First-principles data

At the DFT (PBE) level, Ga_Si (next to 1 Ge and 3 Si) in ordered Si0.5Ge0.5 (P2_1/m) (biaxially strained by -1.2% in the (001) plane ({110} in cubic notation), 6.25% replaced by gallium) shows a unit-cell parameter a of 5.532 Å, a lattice parameter b of 3.925 Å, a c-axis lattice parameter of 8.016 Å, a doped-site bond distance d_avg, averaged over the 4 nearest neighbours of 2.424 Å and a relative change in mean atomic volume of 0.322 %.
According to DFT (PBE), Sb_Te (site 5 of 5) in ordered Mg0.4Cd0.6Te (P1) (1/15 substitution) has a unit-cell parameter a of 4.638 Å, a lattice parameter b of 4.639 Å, a c-axis lattice parameter of 19.21 Å, a doped-site bond distance d_avg, averaged over the 4 nearest neighbours of 2.799 Å and a relative change in mean atomic volume of -0.172 %.
At the DFT (PBEsol) level, AuSn2 (Fm-3m) shows a unit-cell parameter a of 6.677 Å.
At the DFT (PBEsol) level, Al substituting for Pb in galena (PbS) (Fm-3m) (1 in 16) shows a unit-cell parameter a of 5.889 Å, a doped-site bond distance d_avg, averaged over the 6 nearest neighbours of 2.737 Å and a relative change in mean atomic volume of -0.674 %.